DFT results

| compound | space group | case | method | result |
|---|---|---|---|---|
| PdTl2As4Se8 | P-1 | - | r2SCAN+rVV10 | B_0 24 GPa |
| WYLa2O3N3 | P21 | - | r²SCAN | B_0 160 GPa |
| NdPdSn | P-62m | - | r²SCAN | volume 23.1 A^3/atom |
| Ga2Hg3Ag2S2Cl6 (001) surface | P-1 | - | r²SCAN | surface energy σ 0.14 J m-2 |
| ZrSnO4 | Cmmm | - | r²SCAN | volume 12.5 A^3/atom |
| hexagonal CoMnSi | - | - | r²SCAN | frequency of the highest optical mode at q = 0 neglecting LO–TO splitting 410 cm^-1; B (hydrostatic compression) 166 GPa |
| ScV2MoC3H | R3m | - | r²SCAN | energy above the lowest-energy combination of other phases 71 meV atom⁻¹; electronic DOS g(E_F) 0.41 per eV per atom |
| ordered SnAs0.25P0.75 (0001) surface | R-3 | - | r2SCAN+rVV10 | ionization energy 4.90 eV |
| Rb3KBa2Cu2 | P-3m1 | - | r²SCAN | D_calc 2.48 g/cm3; energy above the lowest-energy combination of other phases 25 meV atom⁻¹; atomization energy per atom 1.86 eV/atom; electronic DOS g(E_F) 0.74 per eV per atom |
| Tc2CrC2 | P63/mmc | - | GGA-PBEsol | formation enthalpy -0.11 eV/atom |
| Al2TeSe4 | I4/m | temperature: 300 | r2SCAN+rVV10 | largest principal value of the r2SCAN BTE lattice thermal conductivity tensor at 300 K 6.47 W/(m·K); Tr(κ_L)/3 of the isotopically pure material at 300 K (BTE, r2SCAN functional) 5.13 W/(m·K); 4-phonon to total scattering rate ratio for heat-carrying modes (phonon BTE, r2SCAN, 300 K) 7.0 %; cutoff MFP giving half of the total lattice thermal conductivity at 300 K by the BTE with the r2SCAN meta-GGA 54.2 nm; a-axis lattice thermal conductivity at 300 K (r2SCAN, phonon BTE) 4.27 W/(m·K); BTE-calculated b-direction phonon thermal conductivity κ_ph at 300 K in r2SCAN 4.27 W/(m·K) |
| HfAl6Sr7O18 | R-3 | carriers: electrons | HSE | HSE06 electron effective mass along the lightest direction 0.41 m₀; HSE06 conduction-band effective mass in the heavy-mass direction 0.43 m₀; m*_DOS,e (HSE06) 0.41 m₀; assured m*_DOS,e (HSE06) 0.41 m₀; N_v*K* (electrons, HSE06) 1; assured HSE06 conduction-band complexity factor 1 |